First-principles data

Al₂CuNaSe₄ [I4̄, tetragonal] | HSE06 hybrid DFT (remark: without LO-TO splitting) | highest phonon wavenumber at q = 0 (without LO–TO splitting) 367 cm^-1
Ir2Rh [Immm] | r2SCAN meta-GGA | compression modulus 347 GPa
Ga₂Pd [Fm3̄m, cubic] | r2SCAN meta-GGA | elastic modulus C44 20.50 GPa | polycrystalline Poisson's ratio ν (Hill average) 0.430 | speed of sound (longitudinal, polycrystalline) 4.113 km s⁻¹ | speed of sound (shear waves, polycrystal) 1.444 km s⁻¹ | Debye temperature from elastic constants 189.0 K
Hf2N [P42/mnm] | HSE06 hybrid DFT | computed bandgap energy 0.00 eV
NiIrLa₂ [R3m, rhombohedral] | rVV10 (remark: without LO-TO splitting) | highest phonon wavenumber at q = 0 (without LO–TO splitting) 249 cm^-1
KCsSe₆At₂ [R3, rhombohedral] | GGA-PBEsol | electron effective mass 0.52 m_0
Sn₂VTa [I4mm, tetragonal] | DFT-LDA | lowest zone-center optical phonon frequency (negative if imaginary) 70.83 cm^-1
AlGaPdLa [R3m, rhombohedral] | GGA-PBEsol | orientationally averaged ρλ figure of merit 16.14 10⁻¹⁶ Ω m² | ρλ perpendicular to the c-axis 12.70 10⁻¹⁶ Ω m² | ρλ product along [001] 35.26 10⁻¹⁶ Ω m² | polycrystalline Poisson's ratio ν (Hill average) 0.294 | speed of sound (longitudinal, polycrystalline) 4.561 km s⁻¹ | speed of sound (shear waves, polycrystal) 2.463 km s⁻¹